magnesium sulfite (space group P2_1/c) was studied in r²SCAN, where its DOS effective mass md* of the conduction band equals 5.9 m_e, its conduction-band effective DOS at 300 K equals 3.6e+20 cm⁻³, its energy distance from the lowest conduction band to the next equals 0.00 eV, its hole effective mass mp* equals 3.9 m_e, its m*_DOS,h equals 5.1 m_e and its 300 K effective density of valence-band states NV equals 2.9e+20 cm⁻³. silver gold antimonide (AgAu5Sb6) (space group C2/m) was studied in r²SCAN, where its plasma energy equals 7.04 eV, its rms electron group velocity at EF equals 9.75 ×10⁵ m/s, its bulk resistivity × electron mean free path equals 10.4 ×10⁻¹⁶ Ω m², its plasma frequency along the direction where it is lowest equals 6.73 eV, its Drude plasma energy (maximum over directions) equals 7.26 eV and its figure of merit ρλ along the optimal transport axis equals 10.1 ×10⁻¹⁶ Ω m². Within r²SCAN, calcium platinum indium silicide (Ca3PtIn3Si2) (space group P-62m) is found to have a minimum indium–silicon bond distance d_min of 2.79 Å, a minimum platinum–indium bond distance d_min of 2.85 Å and a minimum calcium–platinum bond distance d_min of 3.02 Å. Within r²SCAN, HfAgZn4 (space group P4/mmm) is found to have a NN Zn–Zn separation of 2.61 Å, a minimum silver–zinc bond distance d_min of 2.74 Å and a minimum hafnium–zinc bond distance d_min of 2.88 Å.